{"formula": "tetragonal Rh4Pt", "sg": "I4/m", "xc": "PBEsol+DMFT", "maximum dynamically screened moment of a d shell in the paramagnetic state [Bohr magnetons]": 0.154, "largest instantaneous d-shell magnetic moment [Bohr magnetons]": 1.319, "ratio of the quasiparticle effective mass to the band mass": 1.203}
{"formula": "trigonal indium selenochloride", "sg": "P3m1", "xc": "HSE06+D3", "remark": "doubtful", "m_h* (harmonic average over directions) [mₑ]": 0.464}
{"formula": "purple plague (AuAl2)", "sg": "Fm-3m", "case": "+4.5% shear strain between [001] and [110]", "xc": "HSE", "density of electronic states g(E) within roughly 0.2 eV on either side of the Fermi level [states/eV per atom]": 0.258, "average Fermi velocity [10⁵ m/s]": 12.39}
{"formula": "tetragonal KCsSe", "sg": "P4/nmm", "case": "with the lattice vectors of CsTlSe", "xc": "GGA-PBEsol", "calculated band gap E_g [eV]": 2.1}
{"formula": "CdH12TeO9", "sg": "R3", "case": "at 3 GPa", "xc": "GGA-PBEsol", "volume per atom [A^3/atom]": 9}
{"formula": "triclinic C4H10Br2CuN10", "sg": "P-1", "case": "external pressure of 2 GPa", "xc": "rVV10", "largest atomic spin magnetic moment [Bohr magnetons]": 0.511}
{"formula": "orthorhombic Mg4SSe3", "sg": "Pmm2", "xc": "r²SCAN", "CBM effective mass [mₑ]": 0.24}
{"formula": "hexagonal SrNaSb", "sg": "P6_3/mmc", "xc": "HSE12", "volume per atom [A^3/atom]": 32}
{"formula": "Ni3In", "sg": "Pm-3m", "case": "spins alternating (111) planes", "xc": "TM", "remark": "doubtful: it includes the strain energy of another functional's geometry", "energy with respect to the ferromagnetically initialized state [meV per Ni atom]": 13.56}
{"formula": "NaNbO3", "sg": "P4mm", "case": "+3.6% shear strain between [001] and [110]", "xc": "GLLB-SC", "remark": "doubtful", "m_h* (harmonic average over directions) [mₑ]": 1.864}
{"formula": "cubic CrV6Ge", "sg": "Pm-3", "case": "external pressure of 6 GPa", "xc": "GGA-PBEsol", "density of electronic states g(E) within roughly 0.2 eV on either side of the Fermi level [states/eV per atom]": 0.795}
{"formula": "tetragonal Fe2SmC2", "sg": "I4/mmm", "xc": "HSE", "calculated band gap E_g [eV]": 0.0}
{"formula": "trigonal Mg3STe2", "sg": "P3m1", "xc": "PET-OMAD-S (machine-learned potential)", "remark": "without LO-TO splitting", "highest phonon wavenumber at q = 0 (without LO–TO splitting) [cm-1]": 363}
{"formula": "romarchite (tin(II) oxide)", "case": "applied [001]–[110] shear of +2.4%", "xc": "r2SCAN+D3(BJ)", "total energy per atom referenced to zero strain [meV/atom]": 0.965, "shear stress [GPa]": 0.748}
{"formula": "orthorhombic GaCu2Ni3", "sg": "Cmmm", "xc": "GGA-PBEsol", "volume per atom [A^3/atom]": 11}
{"formula": "orthorhombic InGa3AsBi3", "sg": "Amm2", "xc": "BEEF-vdW", "heat of formation [eV atom⁻¹]": 0.0}